First-principles data

- the reaction (CH3)3CNH2* → CH3C(CH2)(CH3)NH2* + H* on Mo(110) precovered with 3.6 PF3 per nm², 1.12 nm² cell: harmonic transition-state theory on r²SCAN+rVV10//rev-vdW-DF2 (remark: the same calculation in rev-vdW-DF2 missed its lab check on clean surfaces' barriers; any barrier to entering the layer is left out; may be too fast, as any rise to the separated fragments isn't counted) log10 of the reaction probability per collision from the gas (300 °C, if the layer doesn't block it) 0.0
- the reaction Ru(acac)3* → Ru(CH3C(O)CHC(CH2)O)(acac)2* + H* on Ru(0001), acac: acetylacetonate: harmonic transition-state theory on r²SCAN+rVV10//rev-vdW-DF2 (remark: the same calculation in rev-vdW-DF2 missed its lab check on barriers) log10 of the reaction probability per collision from the gas (300 °C) 0.0